First-principles data

Q: What does r2SCAN+rVV10 give for 5-atom nickel cluster on the (111) surface of copper (lowest heaped or upright form)?
A: The shortest Ni-Ni internuclear distance in the cluster is 2.31 Å, the shortest bond length to surface Cu is 2.36 Å, the q_B(cluster) is 0.18 e, the Hirshfeld-partitioned net spin moment on the supported cluster is 4.8 μ_B and the adhesion energy relative to the free cluster frozen in its supported geometry (positive = bound) is 7.99 eV.